First-principles data

Crystal	Space group	Case	Functional	Remark	Result
silicon carbodiimide nitride (Si2CN4)	Aea2	rhodium at the silicon position (RhSi), μ_i = μ_i(pure element) for every species	DFT-HSE06	a hybrid suits this metal reservoir poorly; not checked against measurements	E_f(q = -4, E_F = E_VBM) 23.11 eV
bare Ru(0001)	-	N atom (bonded to C and W, and to Ru of the surface) of intact adsorbed W(NtBu)2(NMe2)2, coverage 0.63 per nm²	r2SCAN ΔSCF on r2SCAN+rVV10 geometries	its lab check passed, but had no case like this; partly dissociated, with a bond stretched by over 18%; at best metastable, as a reacted form is lower	binding energy of the N 1s photoemission line (zero at the Fermi level, calibrated using one measured line) 397.05 eV
Al on Si's site with added H near the interface of nitrided SiO2 on the polar faces of 4H-SiC	-	5.8 Å into the 4H-SiC from interface 1, the Si face, (0001), of 4H-SiC against nitrided SiO2	DFT-HSE06	one site in one model; not checked against measurements	dissociation energy to interstitial H 4.9 Å inside the 4H-SiC, Fermi level at the top of the 4H-SiC valence band 0.65 eV; binding energy of H (positive for bound) referenced to the H interstitial 4.9 Å deep in 4H-SiC, E_F at midgap of 4H-SiC 1.16 eV; E_b (positive = bound) vs. H_i at 4.9 Å depth in 4H-SiC, E_F = E_CBM of 4H-SiC -0.60 eV
zinc-blende GeSi	F-43m	interstitial Pt, ordered model, neutral, 1e20 defects/cm³, 300 K, relaxation-time approximation	r2SCAN + T-matrix and Boltzmann transport	this method missed its lab check; may not be converged in the phonon mesh; the real, disordered material conducts heat much less well; rough, as an atom is too loosely held to be harmonic	frequency below which phonons contribute 50% of κ_L 2.1 THz; cutoff phonon mean free path for 50% accumulation of κ_lat 110 nm